| crystal | space group | system | method | remark | result | lab value |
|---|---|---|---|---|---|---|
| 6H-SiC | P63mc | neutral O interstitial, 48-atom cell | HSE06@PBE | - | calculated widest gap near the Fermi level 2.482 eV; calculated gap between filled and empty levels 2.482 eV | undoped SiC (6H, P63mc): band gap = 3.03 eV |
| BiSb$_{3}$Se$_{3}$Te$_{3}$ | - | 2D form | PBE | doubtful | electron affinity 4.43 eV | - |
| NaLiNb2O6 | R3 | neutral Li vacancy, 40-atom cell, from the pure elements | SevenNet-l3i5 (machine-learned potential) | - | formation energy 4.51 eV | - |
| Al$_{2}$SnO$_{5}$ | No. 63 | - | PBEsol | - | bulk modulus 176 GPa | - |
| cubic lithium bismuthide | - | neutral point defect $\mathrm{v_{Bi}}$, 32-atom simulation cell, Li-rich chemical potentials | r2SCAN | - | formation energy 0.92 eV | - |
| B$_{5}$NP$_{4}$ | No. 8 | neutral point defect $\mathrm{v_{P}}$ (site 1 of 4), 30-site supercell | PBE+D3(BJ) | doubtful | net spin moment of the cell 0.342 μB; largest spin moment on one atom 0.108 μB | - |
| W$_{2}$TiMoSi$_{8}$ | No. 2 | - | MACE-MPA-0 (machine-learned potential) | - | formation energy -0.43 eV per atom | - |
| PdNiGe$_{2}$ | No. 31 | neutral point defect $\mathrm{Ni_{i}}$, 32-site supercell, all Δμ = 0 relative to the elemental phases | PET-OMat-S (machine-learned potential) | - | formation energy 0.12 eV | - |